| formula | space group | system | theory | remark | result | measured |
|---|---|---|---|---|---|---|
| Cs(110) on Mo5Si3(101) | - | - | r2SCAN+rVV10 | - | work of separation 1.06 J/m²; shortest distance across 3.49 Å; contact potential -2.40 eV | - |
| BaTe(100) on hexagonal CdS(11-20) | - | - | r2SCAN+rVV10 | - | work of separation 0.815 J/m²; shortest distance across 2.94 Å; interface dipole -1.74 eV | - |
| Ta8CoSi3 | P4/nnc | - | DFT-r2SCAN | - | density 13.85 g/cm³; energy above competing phases -11 meV/atom; cohesive energy 7.40 eV/atom; states at Fermi level 0.75 per eV per atom | - |
| KTaO3(110)/InN(11-20) interface | - | - | r2SCAN+rVV10 with HSE06 band edges | - | valence offset (film less substrate) -1.44 eV; conduction offset (film less substrate) 1.30 eV | - |
| HfTi2W | F-43m | - | DFT-r2SCAN | - | net moment 0.39 μB/atom | - |
| Si0.84375Ge0.15625/Si0.5625Ge0.4375 on Si0.75Ge0.25(001) | - | - | HSE06 + SOC | - | electron barrier from the first layer into the second 0.179 eV; hole barrier from the first layer into the second -0.253 eV; computed first layer's gap 1.01 eV; computed second layer's gap 0.936 eV | - |
| cubic C(100) with a TiSi(110) overlayer | - | - | r2SCAN+rVV10 with HSE06 band edges | this method failed a lab check: a barrier's change between two metals on one substrate | electron barrier 4.04 eV; hole barrier 1.27 eV | - |
| Zn2GaTaN4 | Pmn2_1 | - | a fit to the RPA's screening (on r2SCAN's bands) | - | inverse range of the screening 1.40 Å⁻¹ | - |
| Ruddlesden-Popper SrLa2Al2O7 | I4/mmm | - | DFT-r2SCAN | - | net moment 0.00 μB/atom | - |
| ScN(100) on SiC(110) (F-43m) | - | - | r2SCAN+rVV10 | - | work of separation 1.15 J/m²; shortest distance across 1.92 Å; interface dipole -1.95 eV | - |
| InP(110)/PtS(101) interface | - | - | r2SCAN+rVV10 with HSE06 band edges | - | valence offset (film less substrate) -0.0795 eV; conduction offset (film less substrate) -0.264 eV | - |
| InAs0.9375P0.0625/In0.375Al0.625As heterojunction grown on InP(001) | - | - | HSE06 + SOC | - | electron barrier from the first layer into the second 0.832 eV; hole barrier from the first layer into the second 0.391 eV; computed first layer's gap 0.388 eV; computed second layer's gap 1.61 eV | - |
| GaP(110) with a Pd3S(001) overlayer | - | - | r2SCAN+rVV10 with HSE06 band edges | this method failed a lab check: a barrier's change between two metals on one substrate | electron barrier 1.44 eV; hole barrier 0.770 eV | - |
| Al(111) on CaO(100) | - | - | r2SCAN+rVV10 | - | shortest distance across 1.98 Å; interface dipole 3.14 eV | - |
| tetragonal BaTiO3(100)/Ba3P2O8(0001) interface | - | - | r2SCAN+rVV10 with HSE06 band edges | - | valence offset (film less substrate) 0.928 eV; conduction offset (film less substrate) -2.85 eV | - |
| ScZrCo2 | Fm-3m | partner: MgO(001) | r2SCAN+rVV10 | - | work of adhesion to MgO(001) by r2SCAN+rVV10 1.38 J/m² | - |
| BeO(10-10)/Mg3NF3(100) interface | - | - | r2SCAN+rVV10 with HSE06 band edges | - | valence offset (film less substrate) -1.35 eV; conduction offset (film less substrate) 2.76 eV | - |
| Y3Pa4C10 | I4/mmm | - | DFT-r2SCAN | - | density 8.33 g/cm³; energy above competing phases 40 meV/atom; cohesive energy 7.16 eV/atom; states at Fermi level 0.29 per eV per atom | - |
| rhombohedral Al2O3(01-12) with an Ag(111) overlayer | - | - | r2SCAN+rVV10 with HSE06 band edges | this method failed a lab check: a barrier's change between two metals on one substrate | electron barrier 3.91 eV; hole barrier 4.28 eV | Ag on Al2O3: Schottky barrier for electrons = 2.71 eV (film, 77 K, 2.5 nm thermally grown AlOx tunnel barrier, Fowler-Nordheim tunnelling onset) |
| TmNi2RuBe2 | Cmmm | (131) facet, spin polarization neglected | DFT (LDA) | - | work function 4.55 eV | - |
| rutile germania | - | - | G₀W₀@r2SCAN | - | computed band gap by G0W0 4.40 eV | band gap = 4.6 eV (rutile) |
| P-6m2 MoP(10-11) on R-3c Al2O3(0001) | - | - | r2SCAN+rVV10 | - | shortest distance across 2.40 Å; interface dipole 0.440 eV | - |
| Sc5Cu2Bi | P4/mmm | partner: MgO(001) | DFT-r2SCAN | - | work of adhesion to MgO(001) by r2SCAN 1.54 J/m² | - |
| BaSnO3(100) on BaZrO3(110), fit 3 | - | - | r2SCAN+rVV10 | - | work of separation 1.56 J/m²; shortest distance across 1.95 Å; interface dipole -0.214 eV | - |